When a neutral Si antisite on the Ge site (site 4 of 4) in Ge4Si [P-1, triclinic] (30-atom cell, Ge-rich) is calculated with WC (remark: doubtful: it includes the strain energy of another functional's geometry), the energy of formation is 0.0 eV. We ran DFT (r2SCAN) on a neutral missing Nb atom (site 1 of 2) in Nb3CrS6 [P6322, hexagonal] (40-atom cell, from the pure elements) (remark: doubtful: it includes the strain energy of another functional's geometry) and found that its energy of formation is 4.5 eV. We ran DFT (r2SCAN) on a neutral N-on-C antisite in Nb3MoCN2 [I4mm] (35-atom cell, from the pure elements) and found that its energy of formation is -1.3 eV. When a neutral Zn antisite on the Cd site (site 1 of 3) in Zn5Cd3S4Se4 [P1, triclinic] (32-atom cell, from the pure elements) is calculated with DFT-PBEsol (remark: doubtful), the energy of formation is -0.3 eV. We ran revPBE on a neutral missing Sb atom in Ga2PSb [P-4m2, tetragonal] (under +1% of biaxial strain in the (001) plane, 32-atom cell, from the pure elements) (remark: doubtful: it includes the strain energy of another functional's geometry) and found that its energy of formation is 1.1 eV. When a neutral missing Pt atom in PtMgO2 [R-3m, rhombohedral] (28-atom cell, from the pure elements) is calculated with optB88-vdW (remark: doubtful: it includes the strain energy of another functional's geometry), the energy of formation is 4.5 eV. When a neutral N interstitial defect in W2Ta2GeSi7 [Cm, monoclinic] (36-atom cell, from the pure elements) is calculated with DFT-PBE (remark: doubtful: it includes the strain energy of another functional's geometry), the energy of formation is 2.0 eV. We ran rev-vdW-DF2 on a neutral Te vacancy (site 4 of 5) in Mo4S2SeTe5 [Pm] (24-atom cell, from the pure elements) and found that its energy of formation is 2.4 eV. We ran DFT (LDA) on a neutral H interstitial defect in GeSi2 [Imm2, orthorhombic] (30-atom cell, Si-rich) (remark: doubtful: it includes the strain energy of another functional's geometry) and found that its energy of formation is 1.2 eV. We ran DFT-PBEsol on a neutral Ag antisite on the Al site (next to 3 Ag and 9 Al) in Al6Ag [C2/m, monoclinic] (28-atom cell, Al-rich) and found that its energy of formation is -0.2 eV. We ran DFT-PBEsol on a neutral missing Zn atom in double perovskite MoZnBa2O6 (40-atom cell, from the pure elements) (remark: doubtful) and found that its energy of formation is 5.8 eV. We ran DFT-PBEsol on a neutral C antisite on the Si site (next to 4 Ge) in Si3CGe2 [I-4m2, tetragonal] (30-atom cell, from the pure elements) and found that its energy of formation is 1.2 eV. We ran RPBE+D3 on a neutral Se vacancy (site 3 of 3) in a sheet of As4S3Se3 (30-atom cell, from the pure elements) (remark: doubtful: it includes the strain energy of another functional's geometry) and found that its energy of formation is 1.0 eV. When a neutral Sb interstitial in Ga2AlP2Sb [P3m1] (24-atom cell, from the pure elements) is calculated with r2SCAN+rVV10 (remark: doubtful: it includes the strain energy of another functional's geometry), the energy of formation is 4.5 eV. We ran DFT (LDA) on a neutral missing Te atom (site 1 of 3) in Sb2As2Se3Te3 [Cm, monoclinic] (30-atom cell, from the pure elements) (remark: doubtful: it includes the strain energy of another functional's geometry) and found that its energy of formation is 1.8 eV. We ran MACE-MPA-0 (machine-learned potential) on a neutral Li interstitial defect in sodium hydride [Fm-3m, cubic] (32-atom cell, H-rich) and found that its energy of formation is 0.5 eV. We ran MACE-MPA-0 (machine-learned potential) on a neutral O interstitial defect in calcium difluoride [Fm-3m, cubic] (24-atom cell, Ca-rich) and found that its energy of formation is 3.0 eV. We ran WC on a neutral P antisite on the Al site (site 8 of 8) in Al12P9Sb2As [Cm, monoclinic] (24-atom cell, from the pure elements) (remark: doubtful: it includes the strain energy of another functional's geometry) and found that its energy of formation is 2.9 eV. When a neutral missing Si atom in willemite-II trisilicon tetranitride [I-43d, cubic] (28-atom cell, Si-rich) is calculated with PBEsol+D3(BJ) (remark: doubtful: it includes the strain energy of another functional's geometry), the energy of formation is 10.8 eV. When a neutral missing S atom in rock-salt cadmium(II) sulfide [Fm-3m, cubic] (32-atom cell, Cd-rich) is calculated with BLYP (remark: doubtful: it includes the strain energy of another functional's geometry), the energy of formation is 0.9 eV. We ran DFT-PBEsol on a neutral Cu interstitial defect in PbGeSi14 [P-42m, tetragonal] (32-atom cell, from the pure elements) and found that its energy of formation is 1.2 eV. When a neutral Li interstitial defect in Ga3PAsSb [P3m1, trigonal] (24-atom cell, from the pure elements) is calculated with r2SCAN+rVV10 (remark: doubtful: it includes the strain energy of another functional's geometry), the energy of formation is 0.4 eV. We ran DFT (r2SCAN) on a neutral missing C atom (site 5 of 5) in MoSi4C5 [P3m1, trigonal] (40-atom cell, from the pure elements) and found that its energy of formation is 0.9 eV. We ran r2SCAN+D4 on a neutral S vacancy (next to 3 Cd and 1 Zn) in CdZn3S2Se2 [Cm] (under +2.4% of biaxial strain in the (11-20) plane (on the ordered crystal's own axes), 32-atom cell, from the pure elements) (remark: doubtful: it includes the strain energy of another functional's geometry) and found that its energy of formation is 3.0 eV. We ran r2SCAN+rVV10 on a neutral native Se interstitial in AsSbSe3 [Pnma, orthorhombic] (40-atom cell, from the pure elements) (remark: doubtful: it includes the strain energy of another functional's geometry) and found that its energy of formation is 0.5 eV. We ran DFT (r2SCAN) on a neutral missing Ga atom (next to 1 S and 3 Te) in Ga2Te2S [Cc, monoclinic] (40-atom cell, from the pure elements) (remark: doubtful: it includes the strain energy of another functional's geometry) and found that its energy of formation is 2.1 eV. We ran MACE-MPA-0 (machine-learned potential) on a neutral missing P atom in In4N2PSb [P1, triclinic] (32-atom cell, from the pure elements) and found that its energy of formation is 0.3 eV. When a neutral missing Si atom (site 1 of 2) in ZrHfSi2O8 [I-4, tetragonal] (24-atom cell, from the pure elements) is calculated with PET-OMat-S+D3(BJ) (machine-learned potential), the energy of formation is 13.9 eV. When a neutral Ba antisite on the In site in In2BaSiGe [I4mm, tetragonal] (25-atom cell, from the pure elements) is calculated with DFT (r2SCAN) (remark: doubtful: it includes the strain energy of another functional's geometry), the energy of formation is 0.2 eV. When a neutral missing N atom in chalcopyrite magnesium silicon nitride [I-42d, tetragonal] (32-atom cell, from the pure elements) is calculated with PBE+D4 (remark: doubtful: it includes the strain energy of another functional's geometry), the energy of formation is 5.5 eV. When a neutral native In interstitial in indium metal [R-3m, rhombohedral] (27-atom cell, from the pure elements) is calculated with DFT-PBEsol (remark: doubtful: the cell, or its vacuum, may be too small for this result), the energy of formation is 0.8 eV. When a neutral Br vacancy in Pb2BrI3 [P3m1] (24-atom cell, from the pure elements) is calculated with PBE+D3(BJ), the energy of formation is 3.0 eV.